Computed values

ωB97M-V/C-PCM//B3LYP-D4 gives Si(OSiH3)2(OH)–OSiH3 + H2O (aqueous Si–O cleavage, SiO2 cluster model) (extra explicit H2O: 3, medium: pure water, mechanism: associative) (remark: this method missed its lab check) a Gibbs energy of the reactant complex relative to the separated reactants (25 °C) of 21.3 kJ/mol, a Gibbs energy of the first transition state relative to the separated reactants (Si-O forms, 25 °C) of 56.2 kJ/mol, a Gibbs energy of the first intermediate relative to the separated reactants (adduct, 25 °C) of 54.8 kJ/mol, a Gibbs energy of the second intermediate relative to the separated reactants (adduct, 25 °C) of 89.0 kJ/mol, a Gibbs energy of the third intermediate relative to the separated reactants (adduct, 25 °C) of 70.7 kJ/mol and a Gibbs energy of the fourth transition state relative to the separated reactants (Si-O breaks, 25 °C) of 75.6 kJ/mol.
DFT (r2SCAN) gives an In atom (bonded to 6 O; to 5 O without the defect; 3.78 Å from the defect) at an O vacancy (charge +2; the missing O was bonded to 2 In and 1 Zn; nearest metals Zn at 2.0 Å, In at 2.4 Å, In at 2.6 Å, In at 3.1 Å and Zn at 3.1 Å) in a-In–Ga–Zn–O with cation ratio In:Ga:Zn = 4:2:3 (remark: not checked against measurements; a learned potential made the glass; without the cell's charged background, about 0.2 eV higher per unit of positive charge; with the core hole its sign may differ) an initial-state In 1s binding-energy shift (relative to its element's mean in the defect-free film) of -0.31 eV and an initial-state In 1s binding-energy shift (relative to the same atom without the defect) of 0.05 eV.
RPBE on rescaled r2SCAN geometries predicts that (111) cleavage through a layer of substitutional Rh on Cu sites in Cu (copper) (space group Fm-3m) (1 Rh per 4 primitive in-plane unit cells (planar density 4.52 × 10¹⁴ cm⁻²), electrically neutral cell, fracture plane between layers initially 2.06 Å apart) (remark: not checked against measurements) has a relaxed work of separation (both faces together) of 2.38 J/m².
RPBE//r2SCAN+rVV10 predicts that the reaction Al(hfac)* + F* + Hhfac(g) → Al(hfac)2* + HF(g) at a top Al atom (originally bonded to 3 O and 3 F) on α-Al2O3(0001) slab with a fluorinated surface holding 15.3 F per nm² (cell area 1.37 nm²) (remark: not checked against measurements; a state may be metastable) has a reaction energy of the ligand's uptake of -0.32 eV.
HSE06 on r2SCAN geometries predicts that an O atom (bonded to 4 In at 2.18 to 2.33 Å) (the higher in coupling of 2 such) in amorphous In2O3 (a-In2O3) (undefected host, quenched structure no. 1) (remark: such values missed their lab check; a learned potential made the glass) has a quadrupole coupling C_Q of ¹⁷O of -1.32 MHz.
HSE06 ΔSCF gives a Zr atom (bonded to 7 O at 2.08 to 2.40 Å; 6.0 Å into the amorphous ZrO2 from the interface) in a stack of amorphous ZrO2 on amorphous Al2O3 (remark: atoms' shifts narrowly missed their lab check; one small model of the interface) a core-level Zr 3d binding-energy shift (relative to the mean line inside the amorphous ZrO2) of -0.08 eV.
rev-vdW-DF2//r2SCAN+rVV10 gives AlMe2Cl adsorbed on aminated monoclinic HfO2(001), with 3.8 bridging NH2 and 3.8 bridging OH per nm² (molecularly adsorbed at 0.95 per nm²) (remark: not checked against measurements; the surface is metastable, as it has a lower form) an adsorption energy (against half a free [AlMe2Cl]2 molecule) of -1.11 eV.
r2SCAN+rVV10 gives the coincidence interface of Cu(111) with Al-terminated wurtzite AlN(0001) (matched at 13:9 surface cells, rotated by 13.9°, AlN strained by -2.2% and -2.2%) (remark: the same calculation in r2SCAN missed its lab check; an idealized interface; depends a little on the partner's thickness) a work of adhesion of 3.61 J/m².
r2SCAN+rVV10 predicts that the reaction SiHCl(g) → SiHCl* (addition to dangling bonds; the Si atom bridges the two sites) at two neighbouring top atoms (bare Si and bare Si) on otherwise H-terminated 4H-SiC(0001) (surface supercell of 0.98 nm²) (remark: not checked against measurements; its electronic state is in doubt) has a reaction energy (from the separated reactants to the product) of -3.82 eV.
DFT (r2SCAN) gives a Ga atom (bonded to 4 O; 3.50 Å from the defect) at an O vacancy holding two H (charge +2; as one H on metal and a hydroxyl; the missing O was bonded to 1 In, 1 Ga and 1 Zn; nearest metals Ga at 1.6 Å, Zn at 2.0 Å, Zn at 3.0 Å, In at 3.0 Å and In at 3.6 Å) in a-InGaZnO4 (low density, 5.24 g/cc) (remark: such values missed their lab check; a learned potential made the glass) a quadrupole coupling C_Q of ⁷¹Ga of 9.0 MHz and a field-gradient asymmetry η of 0.41.
r2SCAN + T-matrix and Boltzmann transport gives a substitutional Er dopant (ErSi) in Si (silicon) (defect charge +1, Er in a relaxed off-site position, scattering by free carriers excluded, 1e20 defects per cm³) (remark: this method missed its lab check on dopants that give free carriers; rough, as its electronic state depends on the k-points; sensitive to a small gap between the defect's levels) a mean phonon-defect scattering rate (1 THz) of 2.7 ns⁻¹, a mean phonon-defect scattering rate (1.5 THz) of 190 ns⁻¹, a mean phonon-defect scattering rate (2 THz) of 280 ns⁻¹, a mean phonon-defect scattering rate (3 THz) of 70 ns⁻¹, a mean phonon-defect scattering rate (4 THz) of 190 ns⁻¹ and a mean phonon-defect scattering rate (6 THz) of 160 ns⁻¹.
r2SCAN+rVV10 predicts that an unsupported (100) slab of rutile SnO2 (space group P42/mnm) containing 6 cation layers (bare slab, in-plane cell relaxed, areas from the unrelaxed cell) (remark: not checked against measurements) has a surface energy (mean of both faces) of 1.64 J/m², an energy relative to the bulk rutile (P42/mnm) phase of 518.0 meV per cation and a magnitude of the difference between its faces' vacuum levels of 0.00 eV.
DFT (r2SCAN) gives a Zn atom (bonded to 4 O; 3.85 Å from the defect) at an O vacancy (charge 0; the missing O was bonded to 4 In; nearest metals In at 1.5 Å, In at 2.1 Å, In at 2.2 Å, In at 2.6 Å and Zn at 3.7 Å) in a-In–Ga–Zn–O with cation ratio In:Ga:Zn = 5:1:6 (remark: not checked against measurements; a learned potential made the glass; with the core hole its sign may differ) an initial-state Zn 1s binding-energy shift (relative to its element's mean in the defect-free film) of 0.06 eV and an initial-state Zn 1s binding-energy shift (relative to the same atom without the defect) of -0.08 eV.
PBEsol ΔSCF on r2SCAN+rVV10 geometries gives a Mg atom (bonded to 7 C, and to 2 Si and Ti of the surface) of intact adsorbed MgCp2 on bare, unpassivated (001) surface of the C54 polymorph of TiSi2 (adsorbate coverage of 0.64 per nm²) (remark: not checked against measurements; the thin slab distorts; the surface is metastable, as it has a lower form; partly dissociated, with a bond stretched by over 18%) a core-level Mg 2p3/2 binding-energy shift (relative to Mg bonded to 10 C in gaseous MgCp2, after adding the adsorbate-free surface's work function) of -2.02 eV.
HSE06 on r2SCAN geometries gives a Ga atom (neighbours O at 1.85, 1.91 and 1.94 Å; H at 1.58 Å; nearest metal Ga at 2.69 Å; 1.58 Å from the defect) at interstitial H (charge -1; as H on metal; nearest metals Ga at 1.6 Å, Ga at 2.1 Å, Ga at 2.8 Å, Ga at 2.8 Å and Ga at 3.5 Å) in amorphous Ga2O3 (a-Ga2O3) (remark: such values missed their lab check; a learned potential made the glass; usually not the lowest form at this charge) a quadrupole coupling C_Q of ⁷¹Ga of -22.3 MHz and a field-gradient asymmetry η of 0.30.
RPBE//rev-vdW-DF2 gives the reaction Al(CH3)3F* + RuF4* → Al(CH3)2F* + Ru(CH3)F4* on Al-terminated RuAl(100) (remark: this method puts whole depositions too far uphill) a reaction energy (each species adsorbed separately) of -0.16 eV.
r2SCAN + T-matrix and Boltzmann transport predicts that Zr replacing Ge (ZrGe) in zincblende GeSi (ordered structure, neutral charge state, off-center Zr, defect concentration 1×10²⁰ cm⁻³) (remark: this method missed its lab check; the real, disordered material conducts heat much less well) has a lattice thermal conductivity at 300 K (with only the defect's mass change) of 115 W/(m K) and a lattice thermal conductivity at 300 K (with only the defect's force-constant change) of 44.2 W/(m K).
HSE06 on r2SCAN+rVV10 geometries gives a bilayer of H-MoSTe (Te-Mo-S from the bottom) on WSe2 in AbA BcB stacking (stacking listed bottom to top, anions in uppercase, layers strained to a common in-plane lattice constant) (remark: not checked against measurements) a valence band maximum relative to the vacuum above (at Γ) of -6.377 eV, a share of the valence band maximum on layer 1 from the bottom of 2 %, a share of the valence band maximum on layer 2 from the bottom of 98 %, a conduction band minimum relative to the vacuum above (at K) of -5.150 eV, a share of the conduction band minimum on layer 1 from the bottom of 100 % and a share of the conduction band minimum on layer 2 from the bottom of 0.00 %.
B2GP-PLYP-D3(BJ)//ωB97X-D3(BJ) gives the gas-phase ion-pair formation e⁻ + ZrMeCl2 → ZrMeCl⁺ + Cl⁻ + e⁻ (remark: not checked against measurements) a thermochemical threshold energy at 0 K of 8.54 eV.
PBEsol + Landauer transport gives Cl at the Σ5 (210)[001] symmetric tilt grain boundary in fcc Ir (substituting for Ir, 1.21 solute atoms per nm²) (remark: the same calculation in r2SCAN missed its lab check on pure metals' clean boundaries) a specific resistance added to the clean boundary's of 0.042 fΩ m², a specific resistance of 0.493 fΩ m², a mean electron reflection probability of 50.4 % and a Landauer conductance per area of 1.024 ×10¹⁵ S/m².
PBEsol ΔSCF on r2SCAN+rVV10 geometries gives a C atom (bonded to 3 H and Si; one of 3 alike) of intact adsorbed SiMe3Cl on clean (0001) surface of β-Si3N4 (adsorbate coverage of 0.67 per nm²) (remark: not checked against measurements; the surface is metastable, as it has a lower form; at best metastable, as a reacted form is lower) a core-level C 1s binding-energy shift (relative to C bonded to 3 H and Si in gaseous SiMe3Cl) of 0.44 eV.
DD-PBE0 gives amorphous indium gallium zinc oxide (In:Ga:Zn = 2:3:1 in atomic ratio) with interstitial hydrogen (N = 174 atoms, sample 7, E_F − E_CBM = 0, with respect to ½H2) (remark: a learned potential made the glass; the activation energy is too high, to judge by measurements) a lowest formation energy plus long-range migration barrier (charge +1) of 0.76 eV.
r2SCAN+rVV10 predicts that GaCl3 on partially silylated alpha-cristobalite SiO2(101) with 2.4 OSiMe3 and 2.4 OH per nm² (molecularly adsorbed at 0.61 per nm²) (remark: distant slab atoms move, so it may depend on the cell's size; one of several forms of this termination) has a net Bader charge on the adsorbate of -0.05 e and a vacuum level shift on adsorption of 0.50 eV.
DFT (r2SCAN) predicts that an O atom (bonded to 1 In and 3 Zn; 3.57 Å from the defect) at interstitial H (charge -1; as a hydroxyl; nearest metals In at 2.5 Å, Zn at 2.7 Å, Zn at 2.7 Å, Zn at 2.7 Å and Zn at 2.7 Å) in a-In–Ga–Zn–O with cation ratio In:Ga:Zn = 1:1:4 (remark: not checked against measurements; a learned potential made the glass; metals trap two of the electrons, and in HSE06 such forms are almost never as stable as charge +1; includes a lasting rearrangement of the glass; without the cell's charged background, about 0.2 eV higher per unit of positive charge; with the core hole its sign may differ) has an initial-state O 1s binding-energy shift (relative to its element's mean in the defect-free film) of 0.36 eV and an initial-state O 1s binding-energy shift (relative to the same atom without the defect) of -0.10 eV.
rev-vdW-DF2 gives AlH(N(CH3)3) adsorbed on the Ru(0001) surface a shortest bond from adsorbate Al to surface Ru of 2.44 Å, a shortest bond from adsorbate H to surface Ru of 1.71 Å, a Al-N bond length within the adsorbate of 2.01 Å, a C-N bond length within the adsorbate of 1.49 Å and a Al-H bond length within the adsorbate of 1.90 Å.
HSE06 on r2SCAN geometries predicts that an H atom (neighbours Zn at 1.69 Å (which has 3 O), Zn at 1.70 Å (4 O); nearest O at 2.44 and 2.62 Å) at interstitial H (charge 0; as H on metal; nearest metals Zn at 1.7 Å, Zn at 1.7 Å, Ga at 2.9 Å, Zn at 3.0 Å and Zn at 3.1 Å) in amorphous ternary oxide containing gallium and zinc in a mole ratio of 1 to 5 (remark: a learned potential made the glass; the structure isn't a minimum in HSE06; this form is never the stable one in HSE06) has an isotropic ¹H hyperfine coupling of 514 MHz, a principal ¹H hyperfine value (smallest in size) of 513 MHz, a principal ¹H hyperfine value (middle in size) of 513 MHz and a principal ¹H hyperfine value (largest in size) of 517 MHz.
r2SCAN on PBEsol geometries predicts that randomly distributed H interstitials in RhAl (rhodium aluminide) (space group Pm-3m) (11.8 for every 100 atomic sites of the perfect crystal) has a rough share of the projected density of states at the Fermi level (on Rh) of 95 %, a rough share of the projected density of states at the Fermi level (on Al) of 5 % and a rough share of the projected density of states at the Fermi level (on H) of 0.0 %.
HSE06-D3(BJ)//r2SCAN+rVV10 predicts that the reaction Sn* + 4 F* + H(Me2amd)(g) → Sn vacancy + SnF3(Me2amd)(g) + HF(g) (Me2amd = N,N'-dimethylacetamidinate) at a top Sn atom (originally bonded to 6 F) on SnF4 surface with (001) orientation (cell area 1.65 nm²) (remark: r2SCAN+rVV10 missed its lab check on which materials etch) has an overall reaction energy per atom removed of 3.34 eV.
ωB97X-D3(BJ) gives the product complex of the gas-phase ligand exchange Cu(acac)2 + AlH(CH3)2 → CuH(acac) + Al(acac)(CH3)2 (doublet; acac: acetylacetonate) a Cu-O distance (bond that the reaction breaks) of 2.08 Å, a Cu-O Mayer bond order (bond that the reaction breaks) of 0.26, a Al-H distance (bond that the reaction breaks) of 4.26 Å, a Al-H Mayer bond order (bond that the reaction breaks) of 0.00, a Cu-H distance (bond that the reaction forms) of 1.52 Å and a Cu-H Mayer bond order (bond that the reaction forms) of 0.93.
B3LYP-D4/C-PCM predicts that the aqueous Si(OH)3-OGe(OH)3 + H3PO4 reaction (Si–O cleavage, SiGe oxide cluster model) (associative pathway, 3 additional explicit waters, etchant concentration 1 mol/L) (remark: this method missed its lab check) has a Gibbs energy rise at 25 °C (between the two points that set ωB97M-V's barrier) of 49.3 kJ/mol.
transition-state theory on optB88-vdW//r2SCAN+rVV10 (no better than guessing on published processes) gives the initial uptake of MoO2Cl2 after the inhibitor acetylacetone (enol) (100 Pa; a full layer wherever it stays) on pristine Pt(111) compared to a-HfO2 with a surface OH density of 6.7 per nm² (P_prec = 10 Pa) (remark: r2SCAN+rVV10 missed its lab check on sticking probabilities; first steps on ideal surfaces, not a film's selectivity; one patch of a glass that a learned potential made; the limits are for a further step that takes 1 s or no time; this approach missed its lab check on selectivity; uptake on HfO2 is rough; uptake on Pt(111) may be too high) a lower limit of log10 of the uptake rate on Pt(111) over that on HfO2 (250 °C) of -2.2 and a upper limit of log10 of the uptake rate on Pt(111) over that on HfO2 (250 °C) of 4.9.
ωB97M-V//ωB97X-D3(BJ) gives the gas-phase ligand exchange MoCl5 + Zn(C2H5)2 → Mo(C2H5)Cl4 + Zn(C2H5)Cl (remark: not checked against measurements) an activation enthalpy at 298 K (from separated reactants, doublet path) of -22.6 kJ/mol.